With r2SCAN+rVV10, we obtain for bromine on the chlorine site (Br_Cl) in SnClI [Pnma, #62] (substituted fraction x = 1/8) a lattice parameter a of 8.577 Å, a unit-cell edge length b of 4.384 Å, a unit-cell parameter c of 10.22 Å, a mean dopant-site bond length (CN = 3) of 2.976 Å and a change in cell volume per atom of 1.292 %.
Calculations on the (110) surface of Ti5CN4 [I4/mmm] (8.4 Å film) with PBEsol yield a workfunction of 3.10 eV.
Calculations on germanium at a substitutional site (Ge_Ti) (14-fold site) in Ti (titanium) [P6/mmm, #191] (substituted fraction x = 1/36) with r2SCAN yield a ΔE_sub of -1.02 eV.
With SOGGA, we obtain for tantalum on the scandium site (Ta_Sc) (13-fold site) in Sc₅P₄O [I4, #79] (dopant: Ta, 5%) a density of electronic states g(E) within roughly 0.4 eV on either side of the Fermi level of 0.281 states/eV per atom.
Calculations on Cd4STe3 [Pmn21] with LDA yield a bulk modulus of 49 GPa.
Calculations on Ta₂MoGe₂Si₄ [C2, #5] with vdW-DF-cx yield a density of electronic states g(E) within roughly 0.2 eV on either side of the Fermi level of 0.322 states/eV per atom.
Calculations on the (11-20) surface of NaBeP [P-6m2] (9.1 Å film) with HSE12s yield an IP of 4.21 eV.
Calculations on ordered LaGa₀.₅Al₂.₅ (010) [Amm2, #38] (film 9.9 angstroms in thickness) with rev-vdW-DF2 (remark: doubtful) yield a density of electronic states g(E) within roughly 0.2 eV on either side of the Fermi level of 0.625 states/eV per atom.